DFT results

r2SCAN gives Sr2TiO3(TeO3) in R3 a ΔE_f of -2.64 eV per atom.
Boltzmann equation in PET-MAD, on a structure that the potential relaxed and DFT didn't predicts that phosphorus oxynitride in P41 (temperature: 300) has a MLIP-BTE ⟨κ_lat⟩ at 300 K of 13.92 W/(m K), a MLIP-BTE lattice thermal conductivity κ_L in the best-conducting direction at 300 K of 15.23 W/(m K), a min. principal κ_L (300 K, BTE, MLIP) of 13.26 W/(m K), a MLIP-based Boltzmann-transport lattice thermal conductivity anisotropy (highest/lowest direction) at 300 K of 1.15, a Tr(κ_L)/3 of the isotope-pure crystal at 300 K from the phonon Boltzmann equation with an ML interatomic potential of 13.93 W/(m K) and a mean ratio of phonon linewidth to phonon frequency at 300 K from the Boltzmann equation with MLIP force constants of 1.5 %.
r2SCAN+rVV10 gives Li3TaS4 in I-42m a ΔE_f of -1.34 eV per atom.
r2SCAN gives ilmenite-type ZnSnO3 in R-3 a ΔE_f of -1.72 eV per atom.